Computed values

Within DFT-HSE06, Ga on Si's site next to Si on C's site in 4H-SiC (space group P63mc) (4H polytype, charge 0, spin 1/2, on the hexagonal site of Si and the quasi-cubic site of C, about Cs symmetry, nucleus: Si with 3 Si at 2.15 to 2.16 Å and 1 Ga at 2.29 Å, part of the defect and with the most spin) (remark: the isotropic part lacks core polarization) is found to have an isotropic ²⁹Si hyperfine coupling a of -42.9 MHz and an axial ²⁹Si hyperfine coupling b (A∥ = a + 2b) of -56.2 MHz.
An O interstitial adjacent to a Hf dopant on a Si site (O(i)–Hf(Si)) in beta-silicon nitride (charge -1, spin 1/2, about C1 symmetry, nucleus: Si with 4 N at 1.70 to 1.74 Å, 2.98 Å from the atom with the most spin) was studied in r2SCAN on HSE06 geometries (remark: this charge is never the stable one; the isotropic part lacks core polarization), where its isotropic ²⁹Si hyperfine coupling a equals 17.6 MHz and its axial ²⁹Si hyperfine coupling b (A∥ = a + 2b) equals -0.95 MHz.
Within PBEsol on HSE06 geometries, Si on P's site in zinc-blende InP (space group F-43m) (charge 0, spin 1/2, about Cs symmetry, nucleus: Si with 4 In at 2.55 to 2.65 Å, part of the defect and with the most spin) (remark: sensitive to the k-mesh; the isotropic part lacks core polarization) is found to have an isotropic ²⁹Si hyperfine coupling a of -12.1 MHz and an axial ²⁹Si hyperfine coupling b (A∥ = a + 2b) of -18.2 MHz.
A substitutional Se dopant adjacent to a substitutional Se dopant (Se(Si)–Se(Si)) in diamond cubic silicon (space group Fd-3m, no. 227) (charge +1, spin 1/2, about D3d symmetry, nucleus: Si with 3 Si at 2.32 to 2.35 Å and 1 Se at 2.40 Å, with the most spin, mean of 6 alike) was studied in DD-PBE0 on HSE06 geometries (remark: probably depends on the cell's size; sensitive to the k-mesh; the isotropic part lacks core polarization), where its isotropic ²⁹Si hyperfine coupling a equals -12.8 MHz and its axial ²⁹Si hyperfine coupling b (A∥ = a + 2b) equals -5.45 MHz.
A Na interstitial adjacent to a N dopant on an O site (Na(i)–N(O)) in α-quartz silica (space group P3221, no. 154) (charge +1, spin 1/2, about C1 symmetry, nucleus: Si with 3 O at 1.60 to 1.61 Å and 1 N at 1.73 Å, 1.73 Å from the atom with the most spin) was studied in DFT-HSE06 (remark: the isotropic part lacks core polarization), where its isotropic ²⁹Si hyperfine coupling a equals 35.5 MHz and its axial ²⁹Si hyperfine coupling b (A∥ = a + 2b) equals -0.63 MHz.
A Ti dopant on a Hf site adjacent to a P dopant on a Si site (Ti(Hf)–P(Si)) in hafnon (hafnium silicate) (charge 0, spin 1/2, about C2v symmetry, nucleus: Si with 4 O at 1.63 Å, 3.5 Å from the atom with the most spin, mean of 2 alike) was studied in DFT-HSE06 (remark: the isotropic part lacks core polarization), where its isotropic ²⁹Si hyperfine coupling a equals -4.45 MHz and its axial ²⁹Si hyperfine coupling b (A∥ = a + 2b) equals -0.59 MHz.
Within PBEsol on HSE06 geometries, the Si vacancy adjacent to a Sn dopant on a Ge site (V(Si)–Sn(Ge)) in zinc-blende SiGe (an ordered alloy, charge -1, spin 1/2, about Cs symmetry, nucleus: Si with 3 Ge at 2.39 to 2.45 Å and 1 Sn at 2.73 Å, 4.29 Å from the atom with the most spin, mean of 2 alike) (remark: sensitive to the k-mesh; the isotropic part lacks core polarization) is found to have an isotropic ²⁹Si hyperfine coupling a of -45.8 MHz and an axial ²⁹Si hyperfine coupling b (A∥ = a + 2b) of -6.65 MHz.
A P dopant on a Si site adjacent to a F dopant on an O site (P(Si)–F(O)) in sinoite (disilicon dinitride oxide) (charge -1, spin 1/2, about C1 symmetry, nucleus: Si with 1 O at 1.62 Å, 3 N at 1.71 to 1.74 Å and 1 P at 2.49 Å, 2.49 Å from the atom with the most spin) was studied in DD-PBE0 on HSE06 geometries (remark: this charge is never the stable one; the isotropic part lacks core polarization), where its isotropic ²⁹Si hyperfine coupling a equals 6.93 MHz and its axial ²⁹Si hyperfine coupling b (A∥ = a + 2b) equals -6.55 MHz.
Within DD-PBE0 on HSE06 geometries, a Ti dopant on a Hf site adjacent to a Si dopant on a Hf site (Ti(Hf)–Si(Hf)) in baddeleyite-type hafnium oxide (charge +1, spin 1/2, about C1 symmetry, nucleus: Si with 5 O at 1.70 to 1.88 Å, part of the defect, 1.77 Å from the atom with the most spin) (remark: a lower, rearranged state exists; the isotropic part lacks core polarization) is found to have an isotropic ²⁹Si hyperfine coupling a of 16.8 MHz and an axial ²⁹Si hyperfine coupling b (A∥ = a + 2b) of -0.54 MHz.